Lu2TiCo3 (space group P2/m) by GGA-PBEsol => total magnetic moment per atom 0.16 Bohr magnetons per atom
Hf2VPd2 (space group I4/mmm, #139) by WC => total magnetic moment per atom 0.53 Bohr magnetons per atom
Sc2Co3PtAg2 (space group Fmmm) by r²SCAN => total magnetic moment per atom 0.36 Bohr magnetons per atom
Mn8N (space group Fm-3m, #225) by HISS => total magnetic moment per atom 4.02 Bohr magnetons per atom